{"compound": "hexagonal Ru", "space_group": "#194", "system": "[0001] step on the (10-10) surface, monolayer-high step on the unreconstructed (2-1-10) vicinal surface, 4.0 Å wide terraces with closely spaced top two planes, PBEsol minimum-energy edge termination with 7-fold coordinated Ru as its least coordinated atom", "method": "PBEsol", "drop in ledge energy per repeat length on geometry optimization [meV]": 6, "broken-bond count per step-edge repeat length (terrace contribution subtracted, neighbour cut-off 3.15 Å)": 3, "translational period parallel to the ledge [Å]": 4.24, "step height [Å]": 2.33}
{"compound": "α-Al2O3", "space_group": "R-3c", "system": "Cd on Al's site, net spin 1 μB at charge 0 and 0 μB at charge -1", "method": "DD-r²SCAN", "remark": "such values missed their lab check", "vertical emission energy for radiative electron capture at charge state 0 [eV]": 6.62, "vertical photoionization energy for electron emission from charge state -1 [eV]": 9.09, "vertical optical emission energy, defect to valence band, charge -1 before capture [eV]": 1.06, "vertical optical ionization energy, hole to the valence band, initial charge state 0 [eV]": 3.53}